{"compound": "Ga6Al2P3As5", "space_group": "Pm, No. 6", "system": "neutral As antisite on the Al site (site 1 of 2), 32-atom cell", "method": "DD-r2SCANH", "theoretical gap between filled and empty levels [eV]": 0.358}
{"compound": "Sr2YScAg2S2Se4", "space_group": "C2/m, No. 12", "method": "LAK", "remark": "doubtful: it includes the strain energy of another functional's geometry", "energy of mixing from SrYAgSSe2 and SrScAgSSe2 in the Cmcm structure [meV/atom]": 1.654}
{"compound": "MgRh2Si", "space_group": "Cmcm", "method": "DFT-PBEsol", "bulk modulus [GPa]": 155}
{"compound": "Cr3W3B8", "space_group": "P-1, No. 2", "method": "BEEF-vdW", "net moment [μB per atom]": 0.07}
{"compound": "BaSrSiO4", "space_group": "P21/m, No. 11", "system": "neutral Ba vacancy, 28-atom cell", "method": "N12", "net spin moment of the cell [μB]": 2, "largest spin moment on one atom [μB]": 0.445}
{"compound": "Y6S3Te2Se4", "space_group": "P1, No. 1", "method": "r2SCAN+D3(BJ)", "theoretical band gap [eV]": 2.11}
{"compound": "In4NPAs2", "space_group": "Pmm2, No. 25", "system": "neutral P antisite on the As site, 32-atom cell", "method": "hybrid DFT (HSE06)", "theoretical gap between filled and empty levels [eV]": 0.000}
{"compound": "Ni5Co5Cu", "space_group": "Cm, No. 8", "method": "DFT (r2SCAN)", "density of states within about 0.4 eV of the Fermi level [states/eV per atom]": 0.861, "spin polarisation near the Fermi level [%]": -69.25, "largest spin moment on one atom [μB]": 1.926}
{"compound": "orthorhombic copper germanium selenide", "method": "DFT (r2SCAN)", "lattice constant a [Å]": 3.987, "lattice constant b [Å]": 11.72, "lattice constant c [Å]": 5.538, "experiment": "a = 5.589, c = 5.485 Å (298 K, on the paper's own axes)"}
{"compound": "Y6RuRh5", "space_group": "Cmmm", "system": "neutral Y-on-Rh antisite (site 1 of 3), 36-atom cell, from the pure elements", "method": "optB88-vdW", "remark": "doubtful: it includes the strain energy of another functional's geometry", "defect formation energy [eV]": 3.12}
{"compound": "Mg3SnSe4", "space_group": "I-42m", "method": "DSH", "theoretical band gap [eV]": 1.93}
{"compound": "paraguanajuatite (bismuth(III) selenide)", "method": "CAM-B3LYP", "theoretical widest gap near the Fermi level [eV]": 2.955, "theoretical gap between filled and empty levels [eV]": 2.955, "experiment": "band gap = 0.27 eV (tetradymite, 298 K)"}
{"compound": "Ti6Ir7Al16", "space_group": "Fm-3m, No. 225", "system": "In substitutional on Ir (site 2 of 2), 1 in 7", "method": "DFT-PBEsol", "density of states within about 0.4 eV of the Fermi level [states/eV per atom]": 0.358}
{"compound": "ZrSHBr", "system": "neutral S antisite on the Br site in a sheet, 48-atom cell", "method": "HISS", "net spin moment of the cell [μB]": 1, "largest spin moment on one atom [μB]": 0.061}
{"compound": "Ta4Ti3C7", "space_group": "R3m, No. 160", "method": "DFT (r2SCAN)", "energy of formation [eV per atom]": -0.91}
{"compound": "VMn2Al5", "space_group": "I4/mmm, No. 139", "method": "BEEF-vdW", "net moment [μB per atom]": 0.51}
{"compound": "FeNi5", "space_group": "P4/mmm, No. 123", "method": "DFT (r2SCAN)", "net moment [μB per atom]": 1.07}
{"compound": "SrAuCuGe2", "space_group": "I-4m2", "system": "(100) surface, 4.3 Å film", "method": "DFT (LDA)", "work function [eV]": 3.55}
{"compound": "Mn2Cr3AlSe8", "space_group": "R-3m, No. 166", "method": "DFT (r2SCAN)", "energy of formation [eV per atom]": -0.92}
{"compound": "Y4Zn3Al", "space_group": "Pmmm, No. 47", "system": "Ca substitutional on Y (next to 2 Al and 6 Zn), 1 in 16", "method": "DFT (r2SCAN)", "density of states within about 0.4 eV of the Fermi level [states/eV per atom]": 0.672}
{"compound": "InAl2NAs2(010)", "space_group": "Cm, No. 8", "system": "7.5 Å film", "method": "MS-PBEl", "theoretical smallest direct gap [eV]": 1.421}
{"compound": "Mg8In", "space_group": "I4/mmm, No. 139", "system": "neutral Mg vacancy (next to 1 In and 11 Mg), 27-atom cell", "method": "r2SCAN+SOC", "density of states within about 0.4 eV of the Fermi level [states/eV per atom]": 0.397}
{"compound": "ordered AlP0.875As0.125", "space_group": "Amm2, No. 38", "system": "Ga substitutional on Al (site 6 of 6), 1 in 16", "method": "DFT (r2SCAN)", "lattice constant a [Å]": 3.892, "lattice constant b [Å]": 7.785, "lattice constant c [Å]": 21.98, "mean distance from the doped site to its 4 nearest neighbours [Å]": 2.380, "change in volume per atom [%]": -0.077}
{"compound": "Al5As2Sb3", "space_group": "R3m", "system": "(11-20) surface, 8.4 Å film", "method": "DFT-PBEsol", "surface energy [J/m²]": 0.61}